Calculated properties

potassium tantalum oxide (K₂Ta₄O₁₁) (R3̄c, rhombohedral), O vacancy | the study of a defect (r2SCAN, against HSE06's band edges) | mid-gap formation energy of an O vacancy at the oxygen-poor limit -1.61 eV
hafnium nickel germanide (HfNi₁₅Ge₄) (P4/mmm, tetragonal) | r2SCAN (remark: the magnetic order is undecided) | net magnetic moment 0.0 μB per atom
CaGdMg₂ intermetallic (Fm3̄m, cubic) | r2SCAN+rVV10 | density 3.49 g/cm³ | energy above competing phases 23 meV/atom | cohesive energy 2.61 eV/atom | states at Fermi level 0.54 per eV per atom
Ba₃(PO₄)₂ (barium orthophosphate) (R3̄m, rhombohedral), without spin polarization | r2SCAN | formation energy -3.2 eV per atom [experimental value: Ba3(PO4)2 (R-3m): formation enthalpy = -4174 kJ/mol (298.15 K)]
hafnium titanium nitride (HfTi₂N₄) (Pnma, orthorhombic) | r2SCAN | bulk modulus 211 GPa
Fe₁₅Ir intermetallic (Pm3̄m, cubic), double counting: fixed, kelvin: 600 | r2SCAN+DMFT at 600 K with a fixed double counting | magnetic ions' share of the states at the poorer edge of the gap by DMFT, taken as 0 if there is no gap or a wide band sets it 0.00 %
AgBi₃ intermetallic (Imm2, orthorhombic) | r2SCAN+D4 | net magnetic moment 0.0 μB per atom
AgLaOSe (P4/nmm, tetragonal) | r2SCAN | net magnetic moment 0.0 μB per atom
Y₂Cu₂Ag intermetallic (Cmmm, orthorhombic), (010)-oriented surface | r2SCAN | adsorption energy of OH by r2SCAN -2.13 eV | adsorption energy of Cl by r2SCAN -2.71 eV | adsorption energy of Cl less that of OH by r2SCAN -0.578 eV
gallium aluminum oxide (GaAl₇O₁₂) (R3̄, rhombohedral), Zn substituting for Ga | the study of a defect (r2SCAN, against HSE06's band edges, with one trapped carrier's self-interaction removed) | defect's formation energy in mid-gap, under the growth that favours it 0.24 eV
scandium iron silicide (Sc₂FeSi₂) (C2/m, monoclinic) | r2SCAN | volume 16 Å³ per atom
TiBe intermetallic (Pm3̄m, cubic) | r2SCAN | density 3.76 g/cm³ | energy above competing phases 27 meV/atom | cohesive energy 4.40 eV/atom | states at Fermi level 0.24 per eV per atom
RuNiLaSrO₆ (Pc, monoclinic), He in an interstitial position | r2SCAN | binding energy of one added He atom -1.85 eV | volume that one added He atom takes up 5.5 Å³ | change of the cell's net moment with one He atom added 0.00 μB
Ni₇Pt₃ intermetallic (Pmm2, orthorhombic), Zn in an interstitial position | r2SCAN (remark: with one Ni atom pushed out of its site) | voltage for one added Zn atom -1.12 V | volume that one added Zn atom takes up 20.2 Å³
Ti₄Ta₂Nb₅ intermetallic (P1̄, triclinic), (014̄)-oriented surface | r2SCAN | surface energy 2.1 J/m²
Ba3V4O13 (C2/c), (11-1) surface | r2SCAN | semilocal ionisation energy 6.75 eV | semilocal electron affinity 3.37 eV